Computed values

## DyAgCu4 (space group F-43m), +2% biaxial strain in the (111) plane, other dimensions held
DFT-PBEsol results
remark: doubtful: the reference from which the result counts may be unsound
strain energy: -11.25 meV atom⁻¹

## Zn8S5Se2Te (space group P3m1), -1.5% biaxial strain in the (0001) plane
Stillinger-Weber (force field) results
strain energy: 5.242 meV atom⁻¹
direction-averaged in-plane stress σ<sub>ip</sub> (positive for tension): -2.543 GPa

## Si (space group C2/m), +1.2% isotropic strain within the (010) plane
PET-MAD-S 1.6 (machine-learned potential) results
strain energy: 3.756 meV atom⁻¹
direction-averaged in-plane stress σ<sub>ip</sub> (positive for tension): 2.259 GPa

## BaCu3O4 (space group Cmmm), -2.25% uniaxial strain along [100]
PET-OMat-S (machine-learned potential) results
strain energy: 4.628 meV atom⁻¹
σ (uniaxial, tension positive): -4.189 GPa

## MoPt (space group Pmma), -1.5% biaxial strain in the (001) plane
MEAM (force field) results
strain energy: 9.087 meV atom⁻¹
direction-averaged in-plane stress σ<sub>ip</sub> (positive for tension): -6.417 GPa

## In<sub>2</sub>Al<sub>5</sub>Sb<sub>6</sub>As (space group R3m), -4.5% isotropic strain within the (0001) plane
DFT-r2SCAN results
strain energy: 47.85 meV atom⁻¹
direction-averaged in-plane stress σ<sub>ip</sub> (positive for tension): -6.003 GPa

## intermetallic CoRu<sub>5</sub>Sn<sub>6</sub> (space group C2/m), +2.4% isotropic strain within the (001) plane
DFT-r2SCAN results
remark: doubtful
strain energy: 11.84 meV atom⁻¹
direction-averaged in-plane stress σ<sub>ip</sub> (positive for tension): 3.339 GPa

## intermetallic MnFe<sub>3</sub>Co<sub>3</sub> (space group Fmm2), uniaxially strained by +2.4% along [010]
MEAM (force field) results
strain energy: 3.697 meV atom⁻¹
σ (uniaxial, tension positive): 4.341 GPa

## wurtzite-derived BeSiN<sub>2</sub>, uniaxially strained by -2.4% along [010]
PET-OMAD-S (machine-learned potential) results
strain energy: 6.420 meV atom⁻¹
σ (uniaxial, tension positive): -10.46 GPa

## Co5AlCu (space group I4mm), +1.6% biaxial strain in the (001) plane, other dimensions held
MACE-MPA-0 (machine-learned potential) results
strain energy: 6.107 meV atom⁻¹
direction-averaged in-plane stress σ<sub>ip</sub> (positive for tension): 5.153 GPa

## cubic perovskite SrTiO<sub>3</sub>, +2.4% isotropic strain within the (111) plane
optB88-vdW results
strain energy: 15.56 meV atom⁻¹
direction-averaged in-plane stress σ<sub>ip</sub> (positive for tension): 8.258 GPa

## hcp Ni (space group P6<sub>3</sub>/mmc), -3% isotropic strain within the (10-10) plane
MEAM (force field) results
strain energy: 24.04 meV atom⁻¹
direction-averaged in-plane stress σ<sub>ip</sub> (positive for tension): -12.26 GPa

## MgCdAgInS<sub>4</sub> (space group Cm), [001]–[010] shear strain: +1.8%
PET-MAD-S 1.6 (machine-learned potential) results
strain energy: 0.307 meV atom⁻¹
σ<sub>shear</sub>: 0.243 GPa

## intermetallic YHf<sub>2</sub>Al<sub>4</sub> (space group I4/mmm), -0.8% isotropic strain within the (001) plane
DFT-r2SCAN results
strain energy: 1.776 meV atom⁻¹
direction-averaged in-plane stress σ<sub>ip</sub> (positive for tension): -1.692 GPa

## Rb3KZn2Pb2 (space group Pm), -2.25% biaxial strain in the (001) plane
DFT-PBEsol results
strain energy: 1.595 meV atom⁻¹
direction-averaged in-plane stress σ<sub>ip</sub> (positive for tension): -0.274 GPa

## intermetallic TaWMo<sub>2</sub>Co<sub>12</sub> (space group P-6m2), -2% isotropic strain within the (0001) plane
EAM (force field) results
strain energy: 11.53 meV atom⁻¹
direction-averaged in-plane stress σ<sub>ip</sub> (positive for tension): -7.967 GPa

## Ga4As3Bi (space group P-43m), +1.5% shear strain between [001] and [110]
GFN1-xTB (tight binding) results
strain energy: 0.470 meV atom⁻¹
σ<sub>shear</sub>: 0.386 GPa

## wurtzite-stannite Cu2CdGeS4 (space group Pmn21), +1% biaxial strain in the (010) plane
DFT-r2SCAN results
strain energy: 1.459 meV atom⁻¹
direction-averaged in-plane stress σ<sub>ip</sub> (positive for tension): 1.267 GPa

## D019 MoCo3 (space group P63/mmc), +1% biaxial strain in the (0001) plane
EAM (force field) results
strain energy: 2.286 meV atom⁻¹
direction-averaged in-plane stress σ<sub>ip</sub> (positive for tension): 2.954 GPa

## 2H-MoTe2 (space group P63/mmc), +4.5% shear strain between [11-20] and [0001]
DFT (LDA) results
strain energy: 4.077 meV atom⁻¹
σ<sub>shear</sub>: 1.146 GPa

## RbLiMoO<sub>4</sub> (rubidium lithium molybdenum oxide) (space group P31c), +1% isotropic strain within the (0001) plane
DFT-PBEsol results
strain energy: 0.236 meV atom⁻¹
direction-averaged in-plane stress σ<sub>ip</sub> (positive for tension): 0.432 GPa

## AlB2-type CrB<sub>2</sub>, -1.5% isotropic strain within the (0001) plane
PET-OMat-S (machine-learned potential) results
strain energy: 5.002 meV atom⁻¹
direction-averaged in-plane stress σ<sub>ip</sub> (positive for tension): -6.698 GPa

## Cu<sub>2</sub>AuGaSe<sub>4</sub> (copper gold gallium selenide) (space group I-42m), +2% biaxial strain in (100), no Poisson relaxation
DFT-r2SCAN results
remark: doubtful
strain energy: 7.562 meV atom⁻¹

## Pb<sub>4</sub>SnSe<sub>3</sub>Te<sub>2</sub> (space group I4mm), +1% isotropic strain within the (001) plane
GFN1-xTB (tight binding) results
strain energy: 4.805 meV atom⁻¹
direction-averaged in-plane stress σ<sub>ip</sub> (positive for tension): 2.810 GPa